{"compound": "amorphous In-Ga-Zn oxide (In:Ga:Zn = 1:3:2)", "system": "In atom (bonded to 5 O; 2.67 Å from the defect) at interstitial H (charge +1; as a hydroxyl; nearest metals Ga at 2.4 Å, In at 2.7 Å, In at 2.7 Å, Ga at 3.0 Å and Zn at 3.3 Å)", "method": "r²SCAN", "remark": "not checked against measurements; a learned potential made the glass; without the cell's charged background, about 0.2 eV higher per unit of positive charge; with the core hole its sign may differ", "initial-state ΔBE(In 1s) vs. the In mean in the defect-free film [eV]": 0.18, "initial-state indium 1s core-electron binding energy minus that of the same atom without the defect [eV]": 0.38}
{"compound": "substitutional Al on the Mo site in the Mo(110)/amorphous SiO2/Mo(110) stack with 1.8 extra O atoms per nm²", "system": "outermost electrode layer at interface 1, site coordinated by 6 Mo + 2 O, 8.9×10¹³ cm⁻²", "method": "r²SCAN", "remark": "one site in one model", "shortest bond distance from the Al atom, to a neighboring O [Å]": 1.82, "Bader effective charge of the Al atom (negative = electrons gained) [e]": 1.43}